1. gaseous Rh(MeCp)(C2H4), name: (ethylene)(methylcyclopentadienyl)rhodium: PBE0-D3(BJ)//ωB97X-D3(BJ) electronic energy of the triplet relative to the singlet 0.36 eV
2. gaseous Rh(Me-amd), name: (N,N'-dimethylacetamidinato)rhodium: r²SCAN-D4//ωB97X-D3(BJ) (remark: a ground state's spin is unsure) electronic energy of the triplet relative to the singlet 0.05 eV
3. gaseous MoCp(CO)2⁻, singlet, anion of: dicarbonyl(cyclopentadienyl)molybdenum: ωB97M-V//ωB97X-D3(BJ) electronic energy of the triplet relative to the singlet 0.18 eV
4. gaseous PtO(OH)⁺, singlet, cation of: hydroxooxoplatinum: B2GP-PLYP-D3(BJ)//ωB97X-D3(BJ) (remark: the triplet is spin-contaminated, so the true gap may differ much) electronic energy of the triplet relative to the singlet 1.54 eV
5. gaseous AsFBr⁻, singlet, anion of: bromofluoroarsenic: B2GP-PLYP-D3(BJ)//ωB97X-D3(BJ) (remark: a ground state's spin is unsure) electronic energy of the triplet relative to the singlet 0.02 eV
6. gaseous Ta(NtBu)(NMe2), name: (tert-butylimido)(dimethylamido)tantalum: ωB97M-V//ωB97X-D3(BJ) electronic energy of the triplet relative to the singlet 0.54 eV
7. gaseous WO2H⁻, singlet, anion of: hydridodioxotungsten: ωB97M-V//ωB97X-D3(BJ) (remark: a ground state's spin is unsure; spin-contaminated) electronic energy of the triplet relative to the singlet 0.00 eV
8. gaseous ZrOBr⁻, singlet, anion of: bromooxozirconium: r²SCAN-D4//ωB97X-D3(BJ) electronic energy of the triplet relative to the singlet 0.07 eV
9. gaseous HfCp2F⁻, singlet, anion of: bis(cyclopentadienyl)fluorohafnium: B2GP-PLYP-D3(BJ)//ωB97X-D3(BJ) electronic energy of the triplet relative to the singlet 0.78 eV
10. gaseous Ru(NMe2)3⁻, singlet, anion of: tris(dimethylamido)ruthenium: B2GP-PLYP-D3(BJ)//ωB97X-D3(BJ) electronic energy of the triplet relative to the singlet 0.90 eV
11. gaseous RuOI⁺, singlet, cation of: iodooxoruthenium: PBE0-D3(BJ)//ωB97X-D3(BJ) (remark: the triplet is spin-contaminated, so the true gap may differ much; a ground state's spin is unsure) electronic energy of the triplet relative to the singlet 0.14 eV
12. gaseous Pt(O2CH)⁻, singlet, rearranged, anion of: (formato)platinum: B2GP-PLYP-D3(BJ)//ωB97X-D3(BJ) electronic energy of the triplet relative to the singlet 0.59 eV
13. gaseous AsCl2⁻, singlet, anion of: arsenic dichloride: ωB97M-V//ωB97X-D3(BJ) (remark: a ground state's spin is unsure) electronic energy of the triplet relative to the singlet 0.15 eV
14. gaseous Ta(O)Me, name: methyloxotantalum: B2GP-PLYP-D3(BJ)//ωB97X-D3(BJ) electronic energy of the triplet relative to the singlet 0.10 eV
15. gaseous IrO2⁺, singlet, cation of: iridium dioxide: B2GP-PLYP-D3(BJ)//ωB97X-D3(BJ) electronic energy of the triplet relative to the singlet 1.50 eV
16. gaseous IrF3(OH)⁺, singlet, cation of: trifluoro(hydroxo)iridium: r²SCAN-D4//ωB97X-D3(BJ) (remark: a ground state's spin is unsure) electronic energy of the triplet relative to the singlet -0.17 eV, electronic energy of the quintet relative to the singlet 0.05 eV
17. gaseous InMe(hfac)⁻, singlet, anion of: (hexafluoroacetylacetonato)(methyl)indium: B2GP-PLYP-D3(BJ)//ωB97X-D3(BJ) electronic energy of the triplet relative to the singlet 0.70 eV
18. gaseous Ta(NtBu)Br, name: bromo(tert-butylimido)tantalum: ωB97M-V//ωB97X-D3(BJ) (remark: a ground state's spin is unsure; spin-contaminated) electronic energy of the triplet relative to the singlet 0.14 eV
19. gaseous Zn(MeCp)⁺, singlet, cation of: (methylcyclopentadienyl)zinc: B2GP-PLYP-D3(BJ)//ωB97X-D3(BJ) electronic energy of the triplet relative to the singlet 0.32 eV
20. gaseous RhBr4⁺, singlet, cation of: rhodium tetrabromide: ωB97M-V//ωB97X-D3(BJ) electronic energy of the triplet relative to the singlet 0.19 eV, electronic energy of the quintet relative to the singlet 0.42 eV